Crystal & Symmetry & Case & Theory & Remark & Result \\
\hline
amorphous multicomponent oxide with In, Ga and Zn cations in a mole ratio of 1:3:6 & - & Zn atom (bonded to 5 O; to 4 O without the defect; 2.38 Å from the defect) at interstitial H (charge -1; as a hydroxyl; nearest metals Zn at 2.4 Å, Zn at 2.4 Å, Zn at 2.6 Å, Ga at 2.7 Å and Ga at 2.8 Å) & HSE06 on r2SCAN geometries & such values missed their lab check; a learned potential made the glass; metals trap two of the electrons, and in HSE06 such forms are almost never as stable as charge +1; includes a lasting rearrangement of the glass & C_Q (e²qQ/h) of ⁶⁷Zn -10.8 MHz \\
Ir & Fm-3m, cubic & substitutional Nb solute on the Ir site at a coherent (111) twin boundary & RPBE on r2SCAN geometries & not checked against measurements; the reference site may not be converged & E_seg at the site nearest the fault plane, negative for binding -0.107 eV; ΔE_seg (most favorable site near the fault, negative = segregation favored) -0.146 eV \\
atomic Cl adsorbed on Mo(110) precovered with 23.2 B per nm² & - & 1.12 nm² cell & r2SCAN+rVV10//rev-vdW-DF2 & the same calculation in rev-vdW-DF2 missed its lab check on clean surfaces & binding energy to the surface (negative if bound) -3.32 eV; change in adsorption energy relative to the clean surface (positive = weaker binding) 1.25 eV \\
Si22C22O33H66 model of organosilicate glass (SiCOH) with a methyl-to-silicon ratio of 1 & - & one He atom, single-cell bottleneck, center-to-nearest-atom distance 1.64 Å in the pristine glass, closest approach 2.29 Å between He and H & r2SCAN on r2SCAN+rVV10 geometries & not checked against measurements; the glass is a bond-switching model; the top is approximate, as no saddle converged & percolation barrier for permeation through the glass, measured from the free gas 0.13 eV; diffusion energy barrier ΔE_diff (top of the easiest pathway through the glass, with the lowest-energy site as zero) 0.13 eV \\
SiC & P6_3mc, hexagonal & interstitial helium at the (0001) quadruple Shockley stacking fault, (4,4) in Zhdanov notation,, charge state 0 in 4H, measured from its energetically preferred site in the bulk crystal, Zhdanov numbers listed towards the Si-terminated face & r2SCAN (VASP) & not checked against measurements & defect site energy at a distance of 0.1 Å from the central plane of the fault in the anion-face direction (coordination: 3 Si, 3 C) -0.004 eV; defect site energy at a distance of 2.8 Å from the central plane of the fault in the anion-face direction (coordination: 4 Si) 0.577 eV; site energy E_site for a position adjacent to 4 Si and offset 12.3 Å from the middle of the fault toward the cation-polar face 0.595 eV \\
amorphous TiO2 surface with an OH density of 4.1 nm⁻² & - & reaction O-H* + Ti(NMe2)4 → O-Ti(NMe2)3* + HNMe2 (Ti(NMe2)4 = tetrakis(dimethylamido)titanium) at a full inhibitor layer of bis(dimethylamino)dimethylsilane (bound by SiMe2(NMe2)2 + H* → SiC4H12N* + C2H7N; 2.0 per nm²), 1.46 nm² periodic slab model & optB88-vdW//r2SCAN+rVV10 & not checked against measurements; one patch of a glass that a learned potential made & ETS − E(separated reactants) -0.79 eV; energy barrier with respect to the adsorbed state 0.37 eV; ΔE_rxn (separated reactants → adsorbed products) -0.98 eV; reaction energy from the separated reactants to the separated products -1.13 eV \\
reaction Co(tmeda)Cl* → CoCl* + tmeda* on Co/Si-terminated CoSi(100) & - & tmeda: tetramethylethylenediamine & rev-vdW-DF2 & this method missed its lab check; the barrier may be far too high, as the path may not begin at the reactant's lowest pose; DFT didn't follow the whole path & forward activation barrier from the adsorbed reactant 0.85 eV \\
fluorinated α-Al2O3(0001), with 15.3 F per nm² & - & reaction Al(acac)* + F* + Sn(acac)2(g) → Al(acac)2* + SnF(acac)(g) at a top Al atom (originally bonded to 3 O and 3 F), 1.37 nm² cell & RPBE//r2SCAN+rVV10 & not checked against measurements; a state may be metastable & energy of reaction for ligand uptake -1.12 eV \\
wet-etch step in which HF and H3O⁺ in water jointly break the Si-N bond of the SiCN cluster model Si(CH3)3-NHSiH3 & - & explicit solvation by 3 extra waters, 1 molar etchant in preassociated form, direct channel, not via an adduct & ωB97M-V/SMD//B3LYP-D4 & this method missed its lab check; ωB97M-V's Si-N barriers are far below those from measured etch rates & gas-phase electronic contribution to ΔG‡ at 25 °C 46.7 kJ mol⁻¹; implicit solvation contribution to the free energy barrier at 25 °C -24.5 kJ mol⁻¹; ΔZPE‡ at 25 °C 3.2 kJ mol⁻¹; thermal enthalpy correction to ΔG‡ (excluding ZPE) at 25 °C -2.8 kJ mol⁻¹; −TΔS contribution to ΔG‡ at 25 °C 4.6 kJ mol⁻¹ \\
HF/hydroxylated Y2O3(111) (bixbyite, 0.5 HF per nm² adsorbed on a surface with 3.1 bridging OH per nm²) & - & in-plane supercell area: 1.94 nm2 & HSE06//r2SCAN+rVV10 & - & vacuum level offset between the modified and unmodified surfaces (modified minus unmodified), referenced to the bulk-like region of the slab 0.07 eV \\
atomic N/Ni(111), clean surface & - & adsorbate density 1.20 nm^-2 & vdW-DF2 & the same calculation in r2SCAN+rVV10 missed its lab check & ΔE_ads (negative means binding) -4.95 eV; adsorption energy relative to ½ N2 0.17 eV \\
Cu2O(100) with 5.6 bridging OH per nm² (a model of copper's native oxide) & - & bis(ethylcyclopentadienyl)ruthenium adsorbed on a full inhibitor layer of butanethiol (bound by BuSH + OH* → C4H9S* + H2O; 5.6 per nm²), less one molecule per cell,, 1.43 nm² cell & transition-state theory on r2SCAN+rVV10 & not checked against measurements; with estimated vibrations & activation energy for molecular desorption from the Arrhenius equation at 250 °C 0.60 eV; log10 of the pre-exponential for desorption of the adsorbed molecule without reaction, in s⁻¹, at 250 °C 18.2; 150 °C rate constant for desorption as the intact molecule, as log10(k/s⁻¹) 11.1; 250 °C rate constant for desorption as the intact molecule, as log10(k/s⁻¹) 12.5 \\
Cu(111) with adsorbed CH3C(CH)CH2 & - & - & r2SCAN+rVV10//rev-vdW-DF2 & the same calculation in rev-vdW-DF2 missed its lab check & energy of formation from CH4(g) and H2(g) 4.30 eV \\
aqueous cleavage of the Ti-N bond of Ti(OH)3-NH2 (a cluster model of the oxidised surface of a nitride of Ti) by HO2⁻ (keeping its O-O bond) & - & 3 additional explicit waters, etchant concentration 1 mol/L, via initial coordination of the entering group to the metal & PBE0-D3(BJ)/SMD//B3LYP-D4 & this method missed its lab check; includes the metal's uptake of water; the metal may hold too few waters & Gibbs energy change ΔG for forming the prereaction complex from the separated reactants at 25 °C -39.6 kJ mol⁻¹; first transition-state free energy referenced to the reactants at infinite separation (titanium–oxygen bond formation, 25 °C) 2.1 kJ mol⁻¹; relative free energy of the pre-cleavage intermediate carrying a new non-aqua ligand on the metal (25 °C, sum of isolated reactants set to zero) -44.3 kJ mol⁻¹; G_rel(TS2) at 25 °C (Ti–N bond rupture, isolated reactants = 0) -24.3 kJ mol⁻¹; Gibbs free energy of the product complex relative to the separated reactants at 25 °C -68.5 kJ mol⁻¹ \\
Ti2AlN & P6_3/mmc, hexagonal & H_i diffusion, tunneling neglected, direction not specified & r2SCAN + harmonic transition-state theory & not checked against measurements & deuterium-to-hydrogen diffusivity ratio at 100 °C 1.07; deuterium-to-hydrogen diffusivity ratio at 400 °C 0.84; deuterium-to-hydrogen diffusivity ratio at 800 °C 0.77 \\
HfF4 surface with (100) orientation & - & reaction Hf(CH3COO)2* + 2 F* → Hf vacancy + HfF2(CH3COO)2(g) at a top Hf atom (originally bonded to 6 F), in-plane supercell area: 1.52 nm2 & r2SCAN+rVV10 & not checked against measurements & energy required for desorption of the etch product 5.06 eV \\
α-quartz SiO2 & P3_221, trigonal & As_Si–Va_Si complex, net charge -3 e & DFT (r2SCAN) & such values missed their lab check; an unsure alignment & initial-state O 1s core-level binding energy shift relative to the pristine crystal for an atom 3.1 Å from the defect center -2.08 eV; initial-state O 1s core-level binding energy shift relative to the pristine crystal for an atom 4.0 Å from the defect center -2.90 eV; oxygen 1s initial-state core-level shift (CLS) in binding energy with respect to the pristine crystal, for the one atom with the lower value among 2 inequivalent types 4.6 Å from the center of the defect -5.40 eV; initial-state O 1s core-level shift (CLS, binding-energy scale) from pristine bulk for one atom in the shell 4.6 Å from the defect center, higher in value of the shell's 2 site classes -2.62 eV; initial-state O 1s core-level binding energy shift relative to the pristine crystal for an atom 5.0 Å from the defect center -0.95 eV; initial-state O 1s core-level binding energy shift relative to the pristine crystal for an atom 5.2 Å from the defect center -1.02 eV \\
one Fe atom on free-standing monolayer 1H-WS2 with a vacancy of one W and three of its S neighbours (cut from the upper face) & - & where it lands from above, in a periodic sheet of 77 atoms & r2SCAN+rVV10 & - & highest occupied level relative to vacuum on the atom side -5.69 eV; ε_LUMO relative to E_vac on the atom's side -5.47 eV \\
MgO & Fm-3m, cubic & Va_Mg–Va_O complex, most stable configuration of each charge state & hybrid DFT (HSE06) & the supercell may bias an open shell's anisotropy; not checked against measurements & (-1/-2) charge transition level above the VBM at -1.5% hydrostatic volume change 5.037 eV; (-1/-2) charge transition level above the VBM at +1.5% hydrostatic volume change 4.945 eV; Ev-referenced -1/-2 charge-state transition energy at -2% biaxial strain in the (001) plane, most favourable orientation 5.027 eV; Ev-referenced -1/-2 charge-state transition energy at +2% biaxial strain in the (001) plane, most favourable orientation 4.900 eV; thermodynamic transition level (-1/-2) relative to the valence band maximum, uniaxial stress along [110] giving -1% strain, energetically preferred orientation 4.981 eV; thermodynamic transition level (-1/-2) relative to the valence band maximum, uniaxial stress along [110] giving +1% strain, energetically preferred orientation 4.934 eV \\
monoclinic HfO2 & P2_1/c, monoclinic & Sn_Hf center, net magnetization 1 μB (q = -1), 0 μB (q = -2) & HISS & one charge is never the lowest (negative U); such barriers missed their lab check, and real ones can be far lower & classical activation energy for electron capture at charge -1, from the CC diagram 0.02 eV; Marcus-theory energy barrier to electron capture, initial charge -1 0.01 eV \\
amorphous multicomponent oxide with In, Ga and Zn cations in a mole ratio of 3:1:2 & - & 96 O atoms, quenched structure 1, no defects & LAK on r2SCAN geometries & such values missed their lab check; a learned potential made the glass & ¹⁷O C_Q magnitude averaged over all sites 3.15 MHz; average absolute nuclear quadrupole coupling constant (C_Q) of ¹⁷O for the 38 sites with 3-fold metal coordination 4.43 MHz; average absolute nuclear quadrupole coupling constant (C_Q) of ¹⁷O for the 58 sites with 4-fold metal coordination 2.31 MHz \\
amorphous HfO2 between TiN(001) electrodes & - & Ti atom (bonded to 1 O at 2.05 Å and 5 N at 2.08 to 2.12 Å; bonded to the added O; 2.1 Å into the electrode from the electrode's outer plane) at O on N's site (in the electrode's outer plane) in a stack & LAK ΔSCF on r2SCAN geometries & atoms' shifts narrowly missed their lab check; one small model of the interface; the stack has a lower, rebuilt form & Ti 2p BE shift vs. the same atom without the defect 0.12 eV \\
pristine TiN(100) & - & reaction HfCp(NMe2)3 → C11H22HfN3* + H* (by C-H scission, with the H going to the surface's N; HfCp(NMe2)3 = (cyclopentadienyl)tris(dimethylamido)hafnium), 1.16 nm² periodic slab model & r2SCAN+rVV10 & not checked against measurements & ΔE, separated reactants → adsorbed products, annealed surface -1.15 eV \\
gas-phase protolysis Ni(CH2CHCH2)Cp + HCOOH → Ni(HCOO)Cp + CH3CHCH2 & - & - & PW6B95-D3(BJ)//ωB97X-D3(BJ) & the same calculation in ωB97M-V missed its lab check on activation energies & Δ‡H at 298 K (triplet PES, referenced to separated reactants) 32.6 kJ mol⁻¹ \\
Σ59 (553)[1-10] symmetric tilt grain boundary in CsCl-type RuAl & - & - & DFT (PBEsol) & not checked against measurements & EGB 1.470 J/m2 \\
amorphous Ga-Zn-O with Ga:Zn = 1:2 & - & O atom (bonded to 1 Ga and 2 Zn; 3.13 Å from the defect) at interstitial H (charge -1; as a hydroxyl; nearest metals Zn at 2.4 Å, Ga at 2.5 Å, Zn at 2.5 Å, Zn at 2.5 Å and Ga at 3.0 Å) & HSE06 on r2SCAN geometries & such values missed their lab check; a learned potential made the glass; metals trap two of the electrons, and in HSE06 such forms are almost never as stable as charge +1; the sign means little, as η is near 1 & ¹⁷O quadrupole coupling constant (C_Q) -4.56 MHz \\
underdense amorphous InGaZnO4 of density 5.53 g/cm³ & - & Zn atom (bonded to 4 O; to 5 O without the defect; 3.63 Å from the defect) at interstitial H (charge -1; as H on metal; nearest metals In at 1.7 Å, Ga at 2.9 Å, In at 2.9 Å, Ga at 3.4 Å and Ga at 3.5 Å) & DFT (r2SCAN) & not checked against measurements; a learned potential made the glass; usually not the lowest form at this charge; includes a lasting rearrangement of the glass; without the cell's charged background, about 0.2 eV higher per unit of positive charge; with the core hole its sign may differ & initial-state Zn 1s core-level binding energy shift relative to the Zn average in the defect-free film 0.08 eV; initial-state zinc 1s core-electron binding energy minus that of the same atom without the defect 0.35 eV \\
amorphous multicomponent oxide with In, Ga and Zn cations in a mole ratio of 1:4:1 & - & O atom (neighbours Ga at 1.82 Å (which has 4 O), Ga at 1.85 Å (4 O), Zn at 1.90 Å (3 O); 2.76 Å from the defect) at an O vacancy holding two H (charge +1; as H2; the missing O was bonded to 1 In and 2 Ga; nearest metals Ga at 2.1 Å, In at 2.5 Å, Ga at 2.6 Å, Ga at 2.9 Å and Ga at 3.4 Å) & HSE06 on r2SCAN geometries & not checked against measurements; a learned potential made the glass; this form is never the stable one in HSE06 & Fermi contact coupling A_iso of ¹⁷O -27.4 MHz; smallest-magnitude principal value of the ¹⁷O hyperfine tensor -18.5 MHz; ¹⁷O HFC tensor principal value of intermediate magnitude -18.8 MHz; principal ¹⁷O HFCC (largest in magnitude) -45.0 MHz \\
BH adsorbed on W(110) & - & - & r2SCAN+rVV10//rev-vdW-DF2 & the same calculation in rev-vdW-DF2 missed its lab check & energy of formation from BH3(g) and H2(g) -2.13 eV \\
gaseous AlH3(py)⁻ & - & doublet, anion of: trihydrido(pyridine)aluminium & ωB97X-D3(BJ) & - & ZPE 2.924 eV \\
Ti2Rh & I4/mmm & averaged over orientations, single crystal with fully diffuse surfaces & PBEsol + a Boltzmann size-effect model & not checked against measurements; its bulk resistivity comes from a calculation that missed its lab check & resistivity of a 5 nm wide square wire at 295 K 39.7 μΩ·cm; resistivity of a 10 nm wide square wire at 295 K 24.8 μΩ·cm; resistivity of a 20 nm wide square wire at 295 K 17.3 μΩ·cm; resistivity of a 50 nm wide square wire at 295 K 12.8 μΩ·cm \\
amorphous In-Ga oxide (In:Ga = 1:5) & - & O atom (neighbours Ga at 1.82 Å (which has 4 O), Ga at 1.85 Å (4 O), In at 2.10 Å (4 O); 2.69 Å from the defect) at an O vacancy holding one H (charge 0; as H on metal; the missing O was bonded to 1 In and 2 Ga; nearest metals Ga at 1.8 Å, In at 2.1 Å, Ga at 2.7 Å, Ga at 3.5 Å and Ga at 3.6 Å) & DFT (r2SCAN) & not checked against measurements; a learned potential made the glass; it may ionize in a larger cell; this form is never the stable one in HSE06 & Fermi contact coupling A_iso of ¹⁷O -117 MHz; smallest-magnitude principal value of the ¹⁷O hyperfine tensor -108 MHz; ¹⁷O HFC tensor principal value of intermediate magnitude -109 MHz; principal ¹⁷O HFCC (largest in magnitude) -133 MHz \\